Computed values

When the reaction [C2H3O2]* + Mo(C6H6)2 → [C2H3O2]Mo(C6H6)* + C6H6 at a full inhibitor layer of acetic acid (bound by AcOH + OH* → C2H3O2* + H2O; 3.4 per nm²) on amorphous SiO2 with 4.1 OH per nm² (1.45 nm² cell) is calculated with HSE06-D3(BJ)//r²SCAN+rVV10 (remark: not checked against measurements; from a constrained structure, not a true saddle; one patch of a glass that a learned potential made; the slab has a lower form), the reaction barrier from the adsorbed state is 2.23 eV.